Simulation summary

With HISS, we obtain for a neutral Al-site vacancy in Al3Cu2NiY3 in P31m (periodic cell with 27 atoms) a N(E) within ~0.4 eV of EF of 0.514 states/eV per atom.
Calculations on Pt-site Co (next to 3 In and 9 Pt) in InPt5 in P-62m (Co doping level: 20%) with r2SCAN+rVV10 yield a N(E) within ~0.4 eV of EF of 0.771 states/eV per atom, a near-EF spin polarization of -38.62 %, a cell spin magnetic moment of 2.228 μB and a maximum spin magnetic moment on a single atom of 2.114 μB.